First-principles data

We ran rVV10 on Mo1 Se6 V1 W1 (P3m1, no. 156) (on the lattice of NbWMoSe6) and found that its elastic constant C13 is 13.15 GPa, its elastic constant C33 is 41.80 GPa, its elastic constant C44 is 12.53 GPa, its largest local spin magnetic moment μ_spin is 0.941 Bohr magnetons and its ν_VRH is 0.239.
We ran PET-OMat-S (machine-learned potential) on Ge5SnS5Se (Pm) and found that its volume per atom is 22.4 Å^3/atom.
We ran r2SCAN on Ga1 Mn6 Sn1 (P4/mmm, no. 123) (remark: not the ground state; doubtful) and found that its orbital magnetic moment μL of the most magnetic species is 0.003 Bohr magnetons.
When Cs1 H1 Pb1 (P2_1/m, no. 11) is calculated with PBEsol, the volume per atom is 34.2 Å^3/atom.
When FeCo4Sn5 (P4/mmm) is calculated with PET-OMat-S (machine-learned potential), the elastic constant C44 is 16.96 GPa, the ν_VRH is 0.414, the polycrystalline longitudinal sound velocity is 3.919 km s⁻¹, the S-wave velocity of the polycrystalline material is 1.503 km s⁻¹ and the Debye characteristic temperature from elastic data is 202.9 K.
When Br5 Cl1 Cs2 Zr1 (I4mm, no. 107) is calculated with PBEsol, the calculated smallest direct gap is 2.710 eV.
We ran r2SCAN on Mg1 O3 V1 (Cmcm, no. 63) (+1.6% biaxial strain in the (100) plane) and found that its magnetic moment per atom is 0.20 μB/atom.
When Al1 Bi2 I1 S4 (C2/m, no. 12) (+2% biaxial strain in the (001) plane) is calculated with LDA (VWN), the calculated energy band gap is 1.38 eV.
When O6 Sr2 Ti1 Zr1 (P4/mmm, no. 123) (on the lattice of Ca2ZrTiO6) is calculated with PBEsol, the calculated smallest direct gap is 2.100 eV.
When Co6 Ni1 Pd1 (Pm, no. 6) (Pm order with 67% unlike pairs) is calculated with PBEsol+DMFT, the largest persistent d-electron local moment in the paramagnet is 0.975 Bohr magnetons, the largest instantaneous d-shell moment m_inst is 1.682 Bohr magnetons and the m*/m_band is 2.401.
When Ni3 Pt1 S6 (R-3, no. 148) (R-3 order with 12% unlike pairs) is calculated with HSE06, the density of states within about 0.4 eV of the Fermi energy is 0.438 states/eV per atom.
When B20 MnSi (-1% biaxial strain in the (110) plane) is calculated with r2SCAN, the magnetic moment per atom is 0.97 μB/atom. In experiments on unstrained MnSi (B20, P213), the saturation moment per atom is 0.2 μB (spontaneous moment per Mn; helimagnetic in zero field).
When Al1 Ir1 Mg1 Zr1 (F-43m, no. 216) is calculated with LDA, the ΔEf is -0.68 eV per atom.
When In1 Pu2 Si1 (P4/mmm, no. 123) is calculated with LDA (remark: not the ground state), the calculated energy band gap is 0.00 eV.
When Ag1 Mg1 Rb1 Te2 (I-4m2, no. 119) is calculated with PBEsol+D3(BJ), the lowest optical-branch frequency at the BZ center (negative for an imaginary mode) is 60.67 cm⁻¹.
When F1 O1 Sc1 (Pmmn, no. 59) is calculated with vdW-DF (remark: doubtful: it includes the strain energy of another functional's geometry), the ΔEf is -4.11 eV per atom.
When Al2 Au5 Ca2 (P4/mmm, no. 123) is calculated with MS2 (remark: doubtful), the density of states within about 0.2 eV of the Fermi energy is 0.420 states/eV per atom.
We ran HSE06 on Al2 Co1 Sr1 (P2_1/m, no. 11) and found that its density of states within about 0.4 eV of the Fermi energy is 0.469 states/eV per atom.
We ran PBEsol on Ca1 F6 Tc1 (R-3, no. 148) (-3% biaxial strain in the (0001) plane, other dimensions held) and found that its average nearest-neighbor distance is 1.965 Å, its shortest bond length from Tc to its first coordination sphere is 1.927 Å and its longest center-to-vertex distance in the Tc coordination polyhedron is 1.927 Å.
When Cu1 Mo1 Pd1 Pt1 (F-43m, no. 216) is calculated with EAM (force field) (remark: doubtful: the cell is unstable against strain in DFT), the shear modulus (VRH average) is 24.37 GPa, the VRH-averaged elastic modulus E is 69.56 GPa, the elastic constant C11 is 162.3 GPa, the elastic constant C12 is 157.4 GPa, the elastic constant C44 is 69.96 GPa and the ν_VRH is 0.427.
When Ir1 Ru2 Ti3 (I4/mmm, no. 139) (+2.4% biaxial strain in the (001) plane) is calculated with r2SCAN, the lattice strain Δd/d0 of the (001) planes is -1.830 %.
When YRhH6 (R-3m) (-3% uniaxial strain along [0001], other dimensions held) is calculated with PBE0, the calculated smallest direct gap is 3.734 eV.
We ran r2SCAN on AgCu (P4/mmm) (-2% uniaxial strain along [100]) and found that its volume per atom is 14.4 Å^3/atom.
We ran HISS on In3 La4 (R-3, no. 148) and found that its volume per atom is 31.9 Å^3/atom.